Calculated properties

[r2SCAN on HSE06 geometries] corundum (alumina), Ge on the Al site next to C on the O site (Ge(Al)–C(O)), charge 0, spin 1/2, about C1 symmetry, nucleus: Al with 5 O at 1.86 to 2.05 Å and 1 C at 2.03 Å, 2.03 Å from the atom with the most spin (remark: the isotropic part lacks core polarization): a_iso(²⁷Al) = 65.8 MHz, ²⁷Al anisotropic hyperfine constant b (A∥ = a + 2b) = 7.72 MHz
[DD-PBE0 on HSE06 geometries] wurtzite aluminum nitride [P6_3mc, no. 186], Mg on the Al site next to Mg on the Al site (Mg(Al)–Mg(Al)), charge 0, spin 1, about Cs symmetry, nucleus: Al with 4 N at 1.86 to 1.90 Å, 1.87 Å from the atom with the most spin, mean of 2 alike (remark: the isotropic part lacks core polarization): a_iso(²⁷Al) = -13.4 MHz, ²⁷Al anisotropic hyperfine constant b (A∥ = a + 2b) = 0.45 MHz